Calculated properties

MgBe3Te4 in #121 / DD-r2SCANH with spin-orbit coupling / minimum direct energy gap less the fundamental gap with the dielectric-dependent hybrid DD-r²SCANH 0.00 eV
NaI in #194 / DD-r2SCANH with spin-orbit coupling / minimum direct energy gap less the fundamental gap with the dielectric-dependent hybrid DD-r²SCANH 0.00 eV
CuBS in #160 / DD-r2SCANH with spin-orbit coupling / minimum direct energy gap less the fundamental gap with the dielectric-dependent hybrid DD-r²SCANH 0.23 eV
AlC2P in #115 / DD-r2SCANH / minimum direct energy gap less the fundamental gap with the dielectric-dependent hybrid DD-r²SCANH 0.07 eV
CaSO4 in #141 / DD-r2SCANH / minimum direct energy gap less the fundamental gap with the dielectric-dependent hybrid DD-r²SCANH 0.00 eV
α-LiAlO2 / DD-r2SCANH / minimum direct energy gap less the fundamental gap with the dielectric-dependent hybrid DD-r²SCANH 0.10 eV
Mg3W3Si4O10S6F2 in #8 / DD-r2SCANH with spin-orbit coupling / minimum direct energy gap less the fundamental gap with the dielectric-dependent hybrid DD-r²SCANH 0.31 eV
Ga2MoO6 in #136 / DD-r2SCANH with spin-orbit coupling / minimum direct energy gap less the fundamental gap with the dielectric-dependent hybrid DD-r²SCANH 0.00 eV
CaAlAsO4 in #37 / DD-r2SCANH with spin-orbit coupling / minimum direct energy gap less the fundamental gap with the dielectric-dependent hybrid DD-r²SCANH 0.00 eV
Al2PN in #122 / DD-r2SCANH / minimum direct energy gap less the fundamental gap with the dielectric-dependent hybrid DD-r²SCANH 0.22 eV
LiGaGeSe4 in I-4 / DD-r2SCANH with spin-orbit coupling / minimum direct energy gap less the fundamental gap with the dielectric-dependent hybrid DD-r²SCANH 0.29 eV
AlSi2As in #160 / DD-r2SCANH with spin-orbit coupling / minimum direct energy gap less the fundamental gap with the dielectric-dependent hybrid DD-r²SCANH 0.95 eV
AlSF in #119 / DD-r2SCANH / minimum direct energy gap less the fundamental gap with the dielectric-dependent hybrid DD-r²SCANH 0.33 eV
KN3H in #1 / DD-r2SCANH / minimum direct energy gap less the fundamental gap with the dielectric-dependent hybrid DD-r²SCANH 0.11 eV
ZnBeS2 in #122 / DD-r2SCANH with spin-orbit coupling / minimum direct energy gap less the fundamental gap with the dielectric-dependent hybrid DD-r²SCANH 0.00 eV
BeSO4 in I-4 / DD-r2SCANH / minimum direct energy gap less the fundamental gap with the dielectric-dependent hybrid DD-r²SCANH 0.31 eV
KCu3S2 in P-3m1 / DD-r2SCANH with spin-orbit coupling / minimum direct energy gap less the fundamental gap with the dielectric-dependent hybrid DD-r²SCANH 0.34 eV
Li2ZnTe2 in #43 / DD-r2SCANH with spin-orbit coupling / minimum direct energy gap less the fundamental gap with the dielectric-dependent hybrid DD-r²SCANH 0.00 eV
As2S3 in #5 / DD-r2SCANH with spin-orbit coupling / minimum direct energy gap less the fundamental gap with the dielectric-dependent hybrid DD-r²SCANH 0.25 eV
wurtzite LiF in P63mc / DD-r2SCANH / minimum direct energy gap less the fundamental gap with the dielectric-dependent hybrid DD-r²SCANH 0.00 eV
NaSnBr3 in #161 / DD-r2SCANH with spin-orbit coupling / minimum direct energy gap less the fundamental gap with the dielectric-dependent hybrid DD-r²SCANH 0.01 eV
Sr4Sb2Se in #122 / DD-r2SCANH with spin-orbit coupling / minimum direct energy gap less the fundamental gap with the dielectric-dependent hybrid DD-r²SCANH 0.00 eV
MgBeS2 in #122 / DD-r2SCANH / minimum direct energy gap less the fundamental gap with the dielectric-dependent hybrid DD-r²SCANH 0.00 eV
BiMgAlS4 in P4/nnc / DD-r2SCANH with spin-orbit coupling / minimum direct energy gap less the fundamental gap with the dielectric-dependent hybrid DD-r²SCANH 0.14 eV